DFT results

(Zn, Sn)-codoped w-AlN with Zn on 4.17% and Sn on 4.17% of cation sites (cell and ions relaxed to zero stress, one Al$_{44}$Zn$_2$Sn$_2$N$_{48}$ SQS cell, single ferroelectric domain) was studied in r2SCAN+rVV10 (remark: not checked against measurements), where its e$_{33}$ equals 1.49 C/m2, its e$_{31}$ equals -0.60 C/m2, its e$_{15}$ equals -0.34 C/m2 and its clamped-film piezoelectric coefficient e$_{31}$,f equals -1.02 C/m2.
Within a mean-field microkinetic model on rev-vdW-DF2 (worse than guessing on published processes), plasma-free ALD of Ru on Ru(0001) with cyclopentadienyl(ethyl)ruthenium dicarbonyl pulsed first, HI second and H$_2$ third (doses: 10 Pa for 2 s then 100 Pa for 10 s then 100 Pa for 10 s, with 5 s purges) (remark: this model missed its lab check; the model has no sink for the precursor's carbon, so any that stays limits growth; no growth of Ru, with solid C favoured; that may be false, as this functional puts deposition too far uphill) is found to have a net areal density of Ru atoms added per cycle at 100 °C of 0.00 atoms/nm², a net areal density of Ru atoms added per cycle at 200 °C of 0.00 atoms/nm² and a net areal density of Ru atoms added per cycle at 300 °C of 0.00 atoms/nm².
Within r2SCAN+rVV10, an inhibitor layer of aniline (bound by aniline + OH* → C6H6N* + H2O) on ZnO(0001) (wurtzite, hydroxylated, bridging OH 5.6/nm²) (surface cell area 1.44 nm²) (remark: this method missed its lab check on layers' densities and losses) is found to have a mean reaction energy of the molecules added between 0 and 0.7 per nm² of -0.08 eV, a mean reaction energy of the molecules added between 0.7 and 1.4 per nm² of -0.10 eV, a mean reaction energy of the molecules added between 1.4 and 2.1 per nm² of -0.20 eV, a mean reaction energy of the molecules added between 2.1 and 2.8 per nm² of -0.30 eV, a mean reaction energy of the molecules added between 2.8 and 3.5 per nm² of 0.37 eV and a mean reaction energy of the molecules added between 3.5 and 4.2 per nm² of 0.35 eV.
Within rev-vdW-DF2, Si-terminated hexagonal MoSi$_2$(10$\bar{1}$1) with adsorbed SiCl$_3$CH$_3$ (remark: this method missed its lab check on binding energies) is found to have a harmonic Gibbs free energy of adsorption at 10 Pa and 200 °C of 0.74 eV, a harmonic Gibbs free energy of adsorption at 10 Pa and 300 °C of 0.98 eV and a harmonic Gibbs free energy of adsorption at 10 Pa and 400 °C of 1.21 eV.
A Ga atom (bonded to 4 O; 3.28 Å from the defect) at interstitial H (charge -1; as a hydroxyl; nearest metals Ga at 2.6 Å, Zn at 2.7 Å, Ga at 3.1 Å, Ga at 3.2 Å and Ga at 3.3 Å) in amorphous Ga-Zn oxide (Ga:Zn = 5:1) was studied in r²SCAN (remark: such values missed their lab check; a learned potential made the glass; metals trap two of the electrons, and in HSE06 such forms are almost never as stable as charge +1; includes a lasting rearrangement of the glass), where its ⁷¹Ga C_Q equals 25.0 MHz and its quadrupolar asymmetry equals 0.82.
RhGa$_3$ [Cmcm, #63] (relaxed using the r2SCAN functional, a the shortest axis and b the longest) was studied in GGA-PBEsol, where its areal ballistic conductance for transport normal to the (001) plane equals 0.517 ×10¹⁵ S/m², its areal ballistic conductance for transport normal to the (100) plane equals 0.382 ×10¹⁵ S/m², its areal ballistic conductance for transport normal to the (010) plane equals 0.514 ×10¹⁵ S/m², its areal ballistic conductance for transport normal to the (110) plane equals 0.419 ×10¹⁵ S/m², its areal ballistic conductance for transport normal to the (101) plane equals 0.413 ×10¹⁵ S/m² and its areal ballistic conductance for transport normal to the (011) plane equals 0.496 ×10¹⁵ S/m².
AlH(N(CH$_3$)$_3$) on Al$_3$Ti(110) terminated by aluminum was studied in rev-vdW-DF2, where its net atoms-in-molecules (AIM) charge of the adsorbate equals -0.23 e, its work function change upon adsorption at one adsorbate per 1.4 nm² equals -1.25 eV and its highest harmonic vibrational frequency of the adsorbate equals 3042 cm-1.
Within ωB97M-V//ωB97X-D3(BJ), the gas-phase dissociative ionization e⁻ + SnCl2(OMe2) → SnCl(OMe2)⁺ + Cl + 2 e⁻ (remark: not checked against measurements) is found to have a thermodynamic threshold (T = 0 K) of 10.17 eV.